Simulation summary

BaSbAs (Cmmm); r2SCAN+rVV10; mass density: 5.83 g/cm^3; cohesive energy (E_coh): 3.63 eV/atom; density of states at the Fermi level: 0.344 per eV per atom